TiN(111), with a full layer of O in the places of the next N, and H on one O in three, carrying the product of Ru(chd)(CO)3 → Ru(chd)(CO)2* + CO, reaction Ru(chd)(CO)2* + H2 → RuH(chd)(CO)2* + H* (with that H on an atom that held the fragment), 0.93 nm² surface unit cell by RPBE//r²SCAN+rVV10 (remark: not checked against measurements) -> activation barrier relative to the adsorbed state 0.19 eV, ΔE‡ relative to the separated reactants 0.19 eV, largest barrier from a minimum on the path itself 0.69 eV
pristine Cu(111), reaction C2F3O2* + H2O → CF3COOH + OH* at a full inhibitor layer of CF3COOH (bound by CF3COOH → C2O2F3* + ½ H2; 6.1 per nm²), 1.48 nm² surface unit cell by rev-vdW-DF2//r²SCAN+rVV10 (remark: r2SCAN+rVV10 missed its lab check on layers' densities and losses; includes a rearrangement of the surface) -> activation barrier relative to the adsorbed state 0.70 eV
methylated amorphous SiO2 (a model of SiOCH), with 2.8 Si-CH3 and 1.4 OH per nm², carrying the product of O-H* + Mo(cht)(CO)3 → O-Mo(CO)3(cht·H)*, reaction Mo(CO)3(cht·H)* + H2 → MoH(CO)3* + cht·H2, 1.45 nm² surface unit cell by r²SCAN+rVV10 (remark: not checked against measurements; a higher saddle may lie on the way; one patch of a glass that a learned potential made; the precursor's own reaction is doubtful; the slab may have a lower form) -> activation barrier relative to the adsorbed state 1.03 eV, ΔE‡ relative to the separated reactants 0.96 eV
H-covered Si0.5Ge0.5(100)-(2×1) in which both atoms of every dimer carry one H each, reaction Si-H* + Si3H8 → Si-SiH(SiH3)2* + H2, 1.22 nm² surface unit cell by r²SCAN+rVV10 (remark: this method missed its lab check on barriers; one random arrangement of the alloy) -> activation barrier relative to the adsorbed state 2.18 eV, ΔE‡ relative to the separated reactants 1.73 eV
amorphous WO3 with 4.1 OH per nm² (a model of tungsten's native oxide), carrying the product of O-H* + RuCpEt(CO)2 → O-Ru(C5H5)(CO)2* + C2H6, reaction Ru(C5H5)(CO)2* + H2 → RuH(CO)2* + CpH, 1.46 nm² surface unit cell by rev-vdW-DF2//r²SCAN+rVV10 (remark: not checked against measurements; a lower path may exist; one patch of a glass that a learned potential made; the precursor's own reaction is doubtful) -> activation barrier relative to the adsorbed state 1.85 eV, ΔE‡ relative to the separated reactants 1.75 eV
hydroxylated m-ZrO2(-111) with 4.5 nm⁻² bridging OH, after O-H* + MoO2Br2 → O-MoO2Br* + HBr, reaction MoO2Br* + H2 → (MoO2Br·H2)* (with its H-H bond parted), 1.33 nm² surface unit cell by HSE06-D3(BJ)//r²SCAN+rVV10 (remark: not checked against measurements; its electronic state is in doubt) -> activation barrier relative to the adsorbed state 1.68 eV, ΔE‡ relative to the separated reactants 1.47 eV
bare TaN(100) (cubic, distorted), reaction Mo(cht)(CO)3 → Mo(cht)(CO)2* + CO* (Mo(cht)(CO)3 = tricarbonyl(cycloheptatriene)molybdenum), 1.54 nm² surface unit cell by r²SCAN+rVV10 (remark: this method missed its lab check on barriers; a structure isn't fully relaxed; its electronic state is in doubt; the adsorbed molecule has a nearly broken bond; the ideal slab's distortion is peculiar to this cell) -> activation barrier relative to the adsorbed state 1.68 eV
hydroxylated hexagonal La2O3(0001), with 10.0 OH per nm², reaction MoCl5 → MoCl4* + Cl*, 1.20 nm² cell by HSE06-D3(BJ)//r²SCAN+rVV10 (remark: r2SCAN+rVV10 missed its lab check on barriers; a higher saddle may lie on the way; a lower path may exist; includes a rearrangement of the surface; other bonds change too; the slab has a lower form; the surface has many forms, and lower ones may exist) -> activation barrier relative to the adsorbed state 0.23 eV
amorphous Si3N4 with 4.3 F and 4.3 NH per nm², reaction F* + Hf(NEtMe)4 → NEtMe* + HfF(NEtMe)3 (Hf(NEtMe)4 = tetrakis(ethylmethylamido)hafnium), 1.16 nm² cell by optB88-vdW//r²SCAN+rVV10 (remark: r2SCAN+rVV10 missed its lab check on barriers; crowded by its periodic images; its edge-sharing tetrahedra may be unusually reactive; one patch of a glass that a learned potential made; the slab has a lower form) -> activation barrier relative to the adsorbed state 0.95 eV, ΔE‡ relative to the separated reactants -0.58 eV
hydroxylated m-HfO2(-111) (2.3 terminal OH/nm², 2.3 bridging OH/nm²), reaction Ru(dmbd)(CO)3 → RuC9H10O3* (in which the surface's O-H bond parts; Ru(dmbd)(CO)3 = tricarbonyl(2,3-dimethylbutadiene)ruthenium), 1.31 nm² surface unit cell by ωB97M-V//r²SCAN+rVV10 (remark: r2SCAN+rVV10 missed its lab check on barriers) -> activation barrier relative to the adsorbed state 0.96 eV, ΔE‡ relative to the separated reactants -0.15 eV
a-Al2O3 surface covered with fluorine at 7.2 atoms/nm², reaction Ru(EtCp)2 → Ru(EtCp)* + EtCp* (Ru(EtCp)2 = bis(ethylcyclopentadienyl)ruthenium), 1.11 nm² surface unit cell by HSE06-D3(BJ)//r²SCAN+rVV10 (remark: r2SCAN+rVV10 missed its lab check on barriers; an unconfirmed saddle; crowded by its periodic images; one patch of a glass that a learned potential made; the saddle may be that of another motion; the slab has a lower form) -> activation barrier relative to the adsorbed state 3.54 eV, ΔE‡ relative to the separated reactants 2.16 eV
pristine W(110), reaction C11H26NSi* + H2O → C11H27NSi + OH* at a full inhibitor layer of (dimethylamino)dimethyl(octyl)silane (bound by SiMe2(nOct)(NMe2) → SiC11H26N* + CH3*; 1.3 per nm²), 1.48 nm² surface unit cell by optB88-vdW//r²SCAN+rVV10 (remark: r2SCAN+rVV10 missed its lab check on layers' densities and losses; crowded by its periodic images; the products lie above the transition state) -> activation barrier relative to the adsorbed state 0.50 eV, ΔE‡ relative to the separated reactants 0.29 eV
Si(100)-(2×1) surface with one OH and one H per dimer and all OH groups aligned on one side of the row, reaction O-H* + MoCl5 → O-MoCl4* + HCl at a full inhibitor layer of (dimethylamino)trimethylsilane (bound by SiMe3(NMe2) + H* → SiC3H9* + C2H7N; 3.4 per nm²), less one molecule per cell,, 1.18 nm² surface unit cell by HSE06-D3(BJ)//r²SCAN+rVV10 (remark: not checked against measurements; an electron may have moved between the precursor and the surface; its electronic state is in doubt) -> activation barrier relative to the adsorbed state 1.46 eV
pristine Co(0001), reaction CCTBA → C12H9Co2O6* + H* (by C-H scission; CCTBA = dicobalt hexacarbonyl tert-butylacetylene), 1.47 nm² surface unit cell by r²SCAN+rVV10 (remark: this method missed its lab check on barriers) -> activation barrier relative to the adsorbed state 0.39 eV, ΔE‡ relative to the separated reactants -4.19 eV
pristine Ru(0001), reaction C8H10N* + H2 → PhNMe2 + H* at a full inhibitor layer of N,N-dimethylaniline (bound by PhNMe2 → C8H10N* + ½ H2; 1.9 per nm²), 1.57 nm² surface unit cell by r²SCAN+rVV10 (remark: this method missed its lab check on layers' densities and losses; a lower path may exist; the saddle may be that of another motion) -> activation barrier relative to the adsorbed state 0.47 eV, ΔE‡ relative to the separated reactants 0.34 eV, largest barrier from a minimum on the path itself 0.93 eV
pristine Mo(110), reaction MoF6 → MoF4* + F* + F* at a full inhibitor layer of acetylacetone (enol) (bound by Hacac → C5H7O2* + ½ H2; 3.3 per nm²), 1.54 nm² surface unit cell by rev-vdW-DF2//r²SCAN+rVV10 (remark: not checked against measurements; the adsorbed precursor is ionized, so this holds only at about one per cell; the inhibitors move aside, over an unknown barrier) -> activation barrier relative to the adsorbed state 1.15 eV
Cu2O(100) surface with 5.6 bridging OH per nm² (a model of copper's native oxide), on which O-H* + MoOCl4 has given O-MoOCl3* + HCl, carrying that product, reaction MoOCl3* + H2 → MoHOCl2* + HCl, 1.43 nm² surface unit cell by optB88-vdW//r²SCAN+rVV10 (remark: not checked against measurements; the precursor's own reaction is doubtful) -> activation barrier relative to the adsorbed state 1.09 eV, ΔE‡ relative to the separated reactants 0.97 eV, reaction energy to the adsorbed products, relative to the separated reactants 0.94 eV, reaction energy between isolated reactants and isolated products 1.28 eV, byproduct desorption energy, E_des 0.35 eV